Simulation summary

According to PBEsol on r2SCAN geometries, C on N's site (in the electrode's outer plane; nearest its centre are C at 0.0 Å, Ti at 2.0 Å and Ti at 2.1 Å) in a stack of m-phase HfO$_2$(010) film between TiN(001) contacts (remark: atoms' shifts narrowly missed their lab check; one small model of the interface; the stack has a lower, rebuilt form) has an initial-state Ti 2p binding-energy shift caused by the defect (one atom 2.0 Å from the defect's centre) of -0.24 eV, an initial-state Ti 2p binding-energy shift caused by the defect (mean over 3 atoms 2.1 Å from the defect's centre) of -0.20 eV, an initial-state Ti 2p binding-energy shift caused by the defect (one atom 2.2 Å from the defect's centre) of -0.08 eV, an initial-state N 1s binding-energy shift caused by the defect (mean over 2 atoms 2.9 Å from the defect's centre) of -0.01 eV, an initial-state O 1s binding-energy shift caused by the defect (one atom 2.9 Å from the defect's centre) of -0.04 eV and an initial-state N 1s binding-energy shift caused by the defect (mean over 5 atoms 3.0 Å from the defect's centre) of -0.03 eV.